{"formula": "GaN", "case": "F at an interstitial site complexed with substitutional As on the N site, charge 0, spin 1/2, about Cs symmetry, nucleus: N with 4 Ga at 1.92 to 1.98 Å, 3.17 Å from the atom with the most spin", "xc": "PBEsol on HSE06 geometries", "remark": "this charge is never the stable one", "isotropic ¹⁴N hfcc [MHz]": 13.3, "nitrogen-14 anisotropic hyperfine parameter (A∥ − a)/2 [MHz]": 5.09, "¹⁴N quadrupole coupling constant e²qQ/h [MHz]": 0.44, "Voronoi spin population of the atom [electrons]": 0.101}
{"formula": "AlN", "case": "substitutional Ti on the Al site complexed with substitutional Li on the Al site, charge -2, spin 1/2, about Cs symmetry, nucleus: N with 3 Al at 1.85 to 1.89 Å and 1 Ti at 2.03 Å, 2.03 Å from the atom with the most spin, mean of 2 alike", "xc": "DD-PBE0 on HSE06 geometries", "isotropic ¹⁴N hfcc [MHz]": -2.11, "nitrogen-14 anisotropic hyperfine parameter (A∥ − a)/2 [MHz]": 1.03, "¹⁴N quadrupole coupling constant e²qQ/h [MHz]": -0.59, "Voronoi spin population of the atom [electrons]": 0.022}
{"formula": "h-BN", "case": "H at an interstitial site complexed with substitutional Mg on the B site, at the measured lattice, charge -1, spin 1/2, about Cs symmetry, nucleus: N with 1 H at 1.02 Å, 2 B at 1.44 Å and 1 Mg at 2.17 Å, 3.69 Å from the atom with the most spin", "xc": "r2SCAN on HSE06 geometries", "remark": "this charge is never the stable one; in a test radical the isotropic part was over 25% off the all-electron value", "isotropic ¹⁴N hfcc [MHz]": 9.37, "nitrogen-14 anisotropic hyperfine parameter (A∥ − a)/2 [MHz]": 1.60}
{"formula": "MgO", "case": "substitutional Na on the Mg site complexed with substitutional N on the O site, charge +1, spin 1/2, about Cs symmetry, nucleus: N with 1 O at 1.46 Å, 4 Mg at 1.96 to 2.38 Å and 1 Na at 2.70 Å, part of the defect and with the most spin", "xc": "DD-PBE0 on HSE06 geometries", "remark": "this charge is never the stable one", "isotropic ¹⁴N hfcc [MHz]": 24.7, "nitrogen-14 anisotropic hyperfine parameter (A∥ − a)/2 [MHz]": 39.4, "¹⁴N quadrupole coupling constant e²qQ/h [MHz]": -9.24, "Voronoi spin population of the atom [electrons]": 0.758}
{"formula": "beta-Si3N4", "sg": "P63/m", "case": "Ir on Si's site, charge 0, spin 1/2, about Cs symmetry, nucleus: N with 2 Si at 1.73 Å and 1 Ir at 2.03 Å, 2.03 Å from the atom with the most spin", "xc": "DD-PBE0 on HSE06 geometries", "isotropic ¹⁴N hfcc [MHz]": -0.22, "nitrogen-14 anisotropic hyperfine parameter (A∥ − a)/2 [MHz]": 2.73, "¹⁴N quadrupole coupling constant e²qQ/h [MHz]": -3.33, "Voronoi spin population of the atom [electrons]": 0.049}